Crystal	Space group	Case	Functional	Remark	Total magnetization of the cell [μB]	Largest atomic spin magnetic moment [μB]
ZrTiGe4O12	C2	neutral Li interstitial, 36-atom cell	GGA-PBEsol	-	1	0.400
Mn3WO6	R-3, No. 148	Mn_{i}⁰, 40 atoms/cell	r2SCAN+rVV10	not the ground state	63	4.327
LuPb2SbO6	C2/m, No. 12	H_{i}⁰, 30 atoms/cell	r2SCAN+rVV10	doubtful: the cell's symmetry or starting geometry may have kept it from a lower structure	1	0.494
BaGaTaO5	C2/c, No. 15	Pb_{Ga}, 1-in-4 replacement	WC	-	0.998	0.169